First-principles data

Mn3Fe5 in #35, applied [100]–[001] shear of +6.75% by MACE-MPA-0 (machine-learned potential) => E_strain 20.59 meV atom⁻¹, shear stress component 8.836 GPa
γ′-Fe4C, uniaxial ε_[111] = +3%, ε⊥ = 0 by GGA-PBE (remark: doubtful) => E_strain 6.871 meV atom⁻¹
4H-SiC in P63mc, +0.8% uniaxial strain along [1-100] by GGA-PBEsol => E_strain 0.960 meV atom⁻¹, uniaxial stress (tension positive) 3.699 GPa
MoW2O9 in #65, uniaxial ε_[001] = +3%, ε⊥ = 0 by r2SCAN meta-GGA => E_strain 22.32 meV atom⁻¹, uniaxial stress (tension positive) 15.18 GPa
GaIn6P7 in #160, under biaxial strain of -1.6% in the (0001) plane by PET-OMat-S (machine-learned potential) => E_strain 5.384 meV atom⁻¹, average in-plane stress (σxx + σyy)/2 (tensile > 0) -2.177 GPa
α-GeTe in R3m, +1% uniaxial strain along [11-20] by SCAN => E_strain 0.720 meV atom⁻¹, uniaxial stress (tension positive) 0.769 GPa
Ti4Nb3Al9 in #123, under biaxial strain of -3% in the (001) plane by revTPSS (remark: doubtful) => E_strain 22.98 meV atom⁻¹
FePtNi2 in #10, ε_biax = +2.25% in the (010) plane, all other strains zero by MACE-MPA-0 (machine-learned potential) => E_strain 16.80 meV atom⁻¹, average in-plane stress (σxx + σyy)/2 (tensile > 0) 8.860 GPa
Fe2PtNi in #47, under biaxial strain of +3% in the (001) plane by SevenNet-0 (machine-learned potential) => E_strain 14.33 meV atom⁻¹, average in-plane stress (σxx + σyy)/2 (tensile > 0) 6.163 GPa
ordered HgSe0.5Te0.5 in #156, uniaxial ε_[11-20] = +3%, ε⊥ = 0 by GGA-PBEsol => E_strain 5.411 meV atom⁻¹, uniaxial stress (tension positive) 1.801 GPa
Bi2Te2Se in #166, under biaxial strain of -3% in the (0001) plane by SevenNet-0+D3(BJ) (machine-learned potential) => E_strain 9.334 meV atom⁻¹, average in-plane stress (σxx + σyy)/2 (tensile > 0) -1.589 GPa
ordered Ga0.875Al0.125P in #156, under biaxial strain of -2% in the (0001) plane by GFN1-xTB (tight binding) => E_strain 9.200 meV atom⁻¹, average in-plane stress (σxx + σyy)/2 (tensile > 0) -3.401 GPa
K6ZnS4 in #186, uniaxial ε_[11-20] = +1.5%, ε⊥ = 0 by GGA-PBE => E_strain 0.835 meV atom⁻¹, uniaxial stress (tension positive) 0.587 GPa
Ga4AlP2As3 in #160, under biaxial strain of -0.75% in the (0001) plane by PET-OMat-S+D3(BJ) (machine-learned potential) => E_strain 1.228 meV atom⁻¹, average in-plane stress (σxx + σyy)/2 (tensile > 0) -1.253 GPa
PtPd2NiSi4 in #6, -1% [100] uniaxial strain by MACE-MPA-0 (machine-learned potential) => E_strain 0.826 meV atom⁻¹, uniaxial stress (tension positive) -1.882 GPa
cubic boron arsenide, applied [001]–[110] shear of +1.12% by PET-OMat-S (machine-learned potential) => E_strain 0.753 meV atom⁻¹, shear stress component 1.531 GPa